When monoclinic La2 O6 Sc1 Y1 (Pm, #6) is calculated with MS2, the average electron effective mass is 0.65 mₑ.
When tetragonal O6 Pb2 Sn1 Ti1 (I4/m, #87) (biaxially strained by +1% in the (100) plane) is calculated with PET-MAD-S 1.6 (machine-learned potential), the energy relative to the unstrained structure is 2.363 meV atom⁻¹ and the mean in-plane stress σ∥ (positive = tensile) is 2.893 GPa.
We ran vdW-DF-C09 on Ir4GeSi3 (R3) and found that its average volume per atom is 13.7 Å3/atom.
When ZrSnS4 (P-3m1) is calculated with HSE06@PBE, the calculated band gap is 1.77 eV.